Simulation summary

HSE predicts that orthorhombic ZnSnN2 in Pna21 has a heat of formation of 0.02 eV atom⁻¹. HSE06+D3 gives TlBr2 in Pnna, No. 52 a heat of formation of -0.69 eV atom⁻¹. r²SCAN gives Hf2TiC3 in P-3m1, No. 164 a heat of formation of -1.01 eV atom⁻¹. r2SCAN+rVV10 predicts that InGa2P3 in Cc, No. 9 has a heat of formation of -0.45 eV atom⁻¹. r2SCAN+rVV10 predicts that La2AlTe in Cmcm, No. 63 has a heat of formation of -1.12 eV atom⁻¹. r2SCAN+rVV10 gives CuInTeS in I212121, No. 24 a heat of formation of -0.44 eV atom⁻¹. r²SCAN gives SrLa2Co in R3m, No. 160 a heat of formation of 0.04 eV atom⁻¹. r²SCAN predicts that Ti4Re3Ni in Im-3m, No. 229 has a heat of formation of -0.44 eV atom⁻¹. r2SCAN+rVV10 predicts that PbGa2O4 in Ama2, No. 40 has a heat of formation of -1.88 eV atom⁻¹. r²SCAN predicts that TaNiOs in P21/m, No. 11 has a heat of formation of -0.19 eV atom⁻¹. HSE06+D3 gives ScSbS3 in Pnma a heat of formation of -1.26 eV atom⁻¹. HSE gives SrCa2O3 in P-3m1, No. 164 a heat of formation of -2.90 eV atom⁻¹.